HSE06+SOC predicts that Al0.1875Ga0.8125N/In0.0625Al0.125Ga0.8125N on Al0.1875Ga0.8125N(0001) (remark: this method failed a lab check: barrier for holes) has a valence band step from the second layer to the first layer of -0.140 eV.
a learned potential, on a structure that it relaxed and DFT didn't gives HfTa2 (space group I4/mmm) (partner: MgO(001)) a work of adhesion Wad with MgO(001) from a machine-learning potential (structure relaxed with that potential, not DFT) of 0.61 J/m² and a MLIP wetting ratio with MgO(001) (MLIP-relaxed structure, no DFT relaxation) of 0.14.